Simulation summary

Compound, Space group, Case, Functional, Remark, Result
SiO2 on polar 4H-SiC surfaces, -, "Si atom (bonded to 3 C at 1.83 to 1.88 Å; 3.5 Å from the defect's centre; 0.9 Å into the 4H-SiC from the interface at the Si face (0001) of 4H-SiC) at a C dangling bond (backed by three Si, a C adatom over a second-layer C) with N in place of the C (charge -1; spin moment 1 μB; 0.3 Å into the amorphous SiO2 from the interface at the Si face (0001) of 4H-SiC) in a stack", HSE06 ΔSCF, atoms' shifts narrowly missed their lab check; one small model of the interface; the mean of any spin-split line; its carriers may lie in a trap of the stack's own; atoms move off their sites; the frozen core made Si's shifts 12% too large in test molecules, core-level Si 2p binding-energy shift (relative to the same atom without the defect) -0.86 eV
cubic Y2O3, "Ia-3, cubic", "v_O–Zr_Y pair, charge state -1, at the Y site coordinated by 6 O at 2.25–2.33 Å", r²SCAN, "such values missed their lab check, which had only other elements; the ground state's spin is unsure", initial-state Y 3d binding-energy shift from the perfect crystal (one atom 4.0 Å from the defect's centre) -0.29 eV; initial-state Y 3d binding-energy shift from the perfect crystal (one atom 4.5 Å from the defect's centre) -0.38 eV; initial-state Y 3d binding-energy shift from the perfect crystal (one atom 4.6 Å from the defect's centre) -0.34 eV; initial-state Y 3d binding-energy shift from the perfect crystal (one atom 4.8 Å from the defect's centre) -0.37 eV
"•N≡Si2Ga dangling bond with an added F, near the interface of Si3N4 on polar-face GaN", -, "Si3N4/GaN interface #1 (Ga-polar, (0001)), 1.3 Å on the amorphous Si3N4 side", HSE, one site in one model; a lower structure may be missing; the passivant doesn't stay bonded at the defect; the defect moves or rebonds away from this site; this method missed its lab check, transition level above valence band of GaN (-1/-2) 1.36 eV
amorphous In-Ga-Zn-O (In:Ga:Zn = 2:3:1), -, "Zn atom (bonded to 4 O; 3.71 Å from the defect) at an O vacancy (charge +2; the missing O was bonded to 2 Ga and 1 Zn; nearest metals Ga at 1.7 Å, Ga at 2.3 Å, Zn at 2.5 Å, Ga at 3.4 Å and Zn at 3.7 Å)", r²SCAN, "not checked against measurements; a learned potential made the glass; includes a lasting rearrangement of the glass; without the cell's charged background, about 0.2 eV higher per unit of positive charge; with the core hole its sign may differ", initial-state Zn 1s binding-energy shift (relative to its element's mean in the defect-free film) -0.01 eV; initial-state Zn 1s binding-energy shift (relative to the same atom without the defect) 0.01 eV
"bare, unpassivated (0001) surface of the α polymorph of Al2O3", -, "surface Al atom (bonded to 5 O; 0.7 Å below the adsorbate-free surface's top heavy atom) beside reacted SiCl2 (split into Si (on O) and 2 × Cl (on Al)), coverage 0.73 × 10¹⁴ cm⁻²", PBEsol ΔSCF on r2SCAN+rVV10 geometries, "its lab check passed, but had no case like this; its calibration, in a metal, may not carry over; other products may be lower", "core-level Al 2p3/2 binding energy (from the vacuum level of the adsorbate-free surface, calibrated to one measured line) 78.56 eV"
"dissociation of aqueous [Ta(C6H4O2)2(OH)(H2O)2] into [Ta(C6H4O2)2(OH)2]⁻, H⁺ and H2O", -, "ligand, in any protonation state: catecholate", r2SCAN-D4/SMD//B3LYP-D4 with no outer waters and a literature proton hydration energy, the same calculation in ωB97M-V/SMD missed its lab check; the method's mean absolute error on like measurements is 4.0 log units, pKa at 25 °C -3.3
cubic AuAl2, "Fm-3m, cubic", "argon trapped by the gold vacancy, nearest neighbors of Ar: 8 Al", r²SCAN, -, Bader charge of Ar -0.23 e; Bader volume of Ar 21.9 Å³
polar Pca2₁ HfO2 containing Sc on 6.25% of cation sites together with compensating O-site vacancies on 1.56% of O sites, -, "(001) film, +2% biaxial strain, Hf30Sc2O63 SQS cell, homogeneous polarization switching with polar and spacer layers interchanged", DFT-LDA, the same calculation in r2SCAN+rVV10 missed its lab check; real films switch at far lower fields, intrinsic coercive field from the path's steepest slope (forward) 43.5 MV/cm; intrinsic coercive field from the path's steepest slope (backward) 34.9 MV/cm
sandwich of non-crystalline Al2O3 between TaN(001) slabs (oxygen content raised by 4.8 atoms per nm²), -, O atom (bonded to 2 Al at 1.72 to 1.74 Å and 1 La at 2.36 Å; bonded to the added La; 2.8 Å into the amorphous Al2O3 from the electrode's outer plane) at La on Ta's site (0.8 Å outside the electrode's outer plane) in a stack, LAK ΔSCF on r2SCAN geometries, "atoms' shifts narrowly missed their lab check; one small model of the interface; the stack has a lower, rebuilt form; includes a wider rearrangement of the stack; atoms move off their sites; the oxide's binding energies are probably too high", "core-level O 1s binding energy (from the Fermi level, calibrated to one measured line) 531.38 eV"
reaction Mo(C6H6)(CO)3* → Mo(cyclo[CCHCHCHCHCH])(CO)3* + H* on Mo(110) precovered with 11.4 H per nm², -, supercell area of 1.75 nm², rev-vdW-DF2, "this method missed its lab check on clean surfaces' barriers; the barrier may be too high, as the path starts above the reactants' lowest state; it binds differently on the clean surface", "energy of the transition state less that on the clean surface, both relative to the gas 1.98 eV"
trivalent silicon defect (neighbors: 2 Ge + 1 O) near the interface of Si-lattice-matched strained Si0.75Ge0.25(001) with a HfO2-on-SiO2 dielectric, -, "0.4 Å into the Si0.75Ge0.25 from interface 4, the lower (001) face of Si0.75Ge0.25 against SiO2, total charge 0, reaction: Si• + HF → Si-F + H", r²SCAN, "one path at one site in one model; the released atom ends up bonded, not free; an end point may not be fully relaxed; more than one step, with one saddle converged; the path dips below its start; not checked against measurements", forward barrier 1.48 eV
clean Al(111) surface, -, "C atom (in C3H9Pt; bonded to 3 H and Pt; C-Pt 2.20 Å) of reacted Pt(MeCp)Me3 (split into C3H9Pt (on Al) and C6H7 (on Al)), coverage 0.91 × 10¹⁴ cm⁻²", r2SCAN+rVV10, other products may be lower, shortest bond length C-H 1.09 Å; longest bond length C-H 1.10 Å; height above the adsorbate-free surface's top heavy atom 2.7 Å
Ar diffusion in bulk fcc Rh, -, -, r²SCAN, this method missed its lab check, migration barrier of the pair of substitutional Ar and a vacancy on Rh sites 2.35 eV
interstitial H at the coincidence interface of Al-terminated θ-CuAl2(001) with N-terminated WC-type TaN(0001), -, "one solute atom per 1.08 nm², matched at 3:15 surface cells, rotated by 15°, TaN strained by 0.1% and -3.7%", RPBE, "not checked against measurements; an idealized interface, with no sites tried inside the TaN", segregation energy from an interstitial site in bulk CuAl2 (negative if bound) (most stable site) -0.44 eV
"vacancy-compensated Nd-doped HfO2 (monoclinic, P21/c) with 6.25% Nd on cation sites and 1.56% vacancies on O sites", -, "Hf30Nd2O63 SQS supercell, one configuration, matched to the polar phase's (001) plane at 0% biaxial strain, own lowest-energy orientation", HSE06 on r2SCAN+rVV10 geometries, not checked against measurements, energy relative to the polar Pca21 film -34.8 meV per formula unit
amorphous In-Ga-Zn-O (In:Ga:Zn = 1:4:1), -, "O atom (bonded to 2 Ga and 1 Zn; to 2 Ga without the defect; 3.93 Å from the defect) at an O vacancy with one H 2.5 Å away (charge +1; as H on metal; the missing O was bonded to 3 Ga; the metals nearest to the vacant site are Ga at 1.8 Å, Ga at 2.2 Å, Ga at 2.3 Å, Zn at 2.8 Å and Ga at 3.1 Å)", r²SCAN, "not checked against measurements; a learned potential made the glass; without the cell's charged background, about 0.2 eV higher per unit of positive charge; with the core hole its sign may differ", initial-state O 1s binding-energy shift (relative to its element's mean in the defect-free film) -0.18 eV; initial-state O 1s binding-energy shift (relative to the same atom without the defect) 0.24 eV
amorphous Ga-Zn oxide (Ga:Zn = 2:1), -, "O atom (neighbours Ga at 1.84 Å (which has 4 O), Zn at 1.92 Å (5 O), Zn at 2.02 Å (4 O), Zn at 2.18 Å (4 O)), defect-free, quenched sample 6, 1 eV broadening, energy scale calibrated to ZnO's measured peak", r2SCAN with a full core hole, such values missed their lab check; a learned potential made the glass, onset of the O K-edge absorption (where the cross-section reaches 0.25 Mb) 532.43 eV; centroid of the O K-edge absorption (over 528 to 548 eV) 538.95 eV; peak energy of the O K-edge absorption (1st of 5 peaks) 534.1 eV; peak energy of the O K-edge absorption (2nd of 5 peaks) 537.0 eV; peak energy of the O K-edge absorption (3rd of 5 peaks) 538.5 eV; peak energy of the O K-edge absorption (4th of 5 peaks) 542.7 eV
amorphous In-Ga-Zn-O (In:Ga:Zn = 1:1:2), -, "In atom (bonded to 4 O; 3.74 Å from the defect) at an O vacancy (charge +2; the missing O was bonded to 2 Ga and 1 Zn; nearest metals Zn at 2.6 Å, Ga at 2.9 Å, Ga at 3.0 Å, Zn at 3.1 Å and Zn at 3.2 Å)", HSE06 on r2SCAN geometries, "such values missed their lab check, which had only other elements; a learned potential made the glass; includes a lasting rearrangement of the glass", quadrupole coupling C_Q of ¹¹⁵In 283 MHz
orthorhombic RhSi, "Pnma, orthorhombic", "interstitial Br diffusion, kick-out ground state Br_Si, highest-energy saddle point along [010], nearest neighbours of Br: 2 Rh, 3 Si, Si host atoms displaced from lattice positions", r²SCAN, -, Bader charge of Br -0.35 e; Bader volume of Br 17.2 Å³
the reaction SiH3CH3* → SiH2CH3* + H* on Si-terminated C54-TiSi2(111) precovered with 5.9 I per nm², -, 1.36 nm² cell, harmonic transition-state theory on RPBE//rev-vdW-DF2, "the surface itself rearranges; the layer has a lower arrangement that the search missed; the layer rearranges into a higher form than its reference, and a lower one may exist", "log10 of the backward rate constant in s⁻¹ (300 °C, per site at unit coverages) 9.7"
RuCl2(CO)3 adsorbed on Al-terminated RuAl(100) with 14.9 × 10¹⁴ atoms/cm² of predeposited Al, -, supercell area of 1.61 nm², RPBE//rev-vdW-DF2, the same calculation in rev-vdW-DF2 missed its lab check on clean surfaces; the surface itself rearranges; it may split as it lands; an adsorbed state may be short-lived; the layer is metastable; the clean surface's cell may differ in width, change in adsorption energy from the clean surface (positive if weaker) 1.60 eV
clean 4H-SiC (11-20), -, "surface C atom (bonded to 3 Si, and to Zn of the adsorbate; level with the adsorbate-free surface's top heavy atom; one of 2 alike) beside reacted ZnEt2 (split into C2H5Zn (on C and Si) and C2H5 (on Si)), coverage 0.93 × 10¹⁴ cm⁻²", r2SCAN ΔSCF on r2SCAN+rVV10 geometries, "its lab check passed, but had no case like this; other products may be lower", "core-level C 1s binding energy (from the vacuum level of the adsorbate-free surface, calibrated to one measured line) 287.74 eV; core-level C 1s binding-energy shift (relative to the substrate's own line) -0.07 eV; initial-state part of the C 1s shift (relative to the substrate's own line) 0.04 eV; final-state (screening) part of the C 1s shift (relative to the substrate's own line) -0.11 eV"
β-Si3N4, P63/m, "Al on Si's site next to C on Si's site, net spin 2 μB at charge +1 and 1 μB at charge 0", HSE, the same atoms are lower as another defect; such energies were too low in their lab check, vertical emission energy if radiative (electron capture at charge +1) 4.70 eV; vertical photoionization energy (hole release from charge +1) 1.07 eV
activated complex in the gas-phase protolytic reaction between In(CH3)(OH)2 and H2O that yields In(OH)3 and CH4, -, reaction path with 2S+1 = 1, ωB97X-D3(BJ), -, H-C distance (forming bond) 1.41 Å; H-C Mayer bond order (forming bond) 0.47